Calculated properties

compound & space group & case & theory & remark & energy of formation [eV] \\
\hline
Ga4N3P & Pmn2_1 & neutral V_Ga (site 3 of 3), 32 atoms per supercell, pure elements as reference & N12 & doubtful: it includes the strain energy of another functional's geometry & 5.66 \\